* amorphous In-Ga mixed oxide with a molar In-to-Ga ratio of 1:1, In atom (with a share of the trapped electrons; neighbours O at 2.11, 2.19, 2.30 and 2.46 Å; nearest metal In at 2.93 Å; 3.68 Å from the defect) at interstitial H (charge -1; as a hydroxyl; nearest metals Ga at 2.3 Å, In at 2.5 Å, In at 2.7 Å, In at 2.7 Å and In at 2.9 Å): r2SCAN (remark: a learned potential made the glass; metals trap two of the electrons, and in HSE06 such forms are almost never as stable as charge +1) number of s electrons gained within the atom's sphere on introducing the defect 0.16
* hydroxylated monoclinic ZrO2(-111) facet bearing 4.5 bridging OH groups per square nanometer, reaction [C6H6N]* + Ru(tmm)(CO)3 → [C6H6N]Ru(tmm)(CO)2* + CO (Ru(tmm)(CO)3 = tricarbonyl(trimethylenemethane)ruthenium) at a full inhibitor layer of aniline (bound by aniline + OH* → C6H6N* + H2O; 2.3 per nm²), supercell area of 1.33 nm²: HSE06-D3(BJ)//r2SCAN+rVV10 (remark: not checked against measurements; an unconfirmed saddle) ETS relative to the separated reactants 1.07 eV, barrier height measured from the adsorbed state 1.96 eV
* reaction Ru(C2H5)Cp(CO)2(g) + 2 CH3CH2OH(g) → Ru(s) + 2 CH3CHO(g) + 7/2 C2H4(g) + 2 CO(g): ωB97M-V with measured sublimation enthalpies (remark: this method missed its lab check) ΔH_rxn(298 K) 2.90 eV
* InMe2Cl adsorbed on bare Cu(111), coverage 1.14 per nm², reacted: split into InCH3 (on Cu), CH3 (on Cu) and Cl (on Cu), 1 In-C and 1 In-Cl bonds opened: rev-vdW-DF2 shortest bond length between an In atom of the adsorbate and an Cu atom of the surface 2.59 angstrom